[LDA] Ag5F8In [C2/m, #12] (remark: doubtful: it includes the strain energy of another functional's geometry): formation energy = -1.46 eV per atom
[DD-r²SCANH] H4KLi3Se4 [P2, #3]: calculated smallest direct gap = 5.071 eV
[r2SCAN] CuSe3TiTl [P21/m, #11]: formation energy = -0.87 eV per atom
[PET-OMat-S (machine-learned potential)] MgPbPd4SnY [C2/m, #12], at 20 GPa: volume = 16.5 Å³ per atom